Computed values

Mn2Ga2Si (space group P-3m1) (spins ferromagnetic) was studied in DFT-LDA (remark: doubtful: it includes the strain energy of another functional's geometry), where its E_f equals -0.18 eV/atom.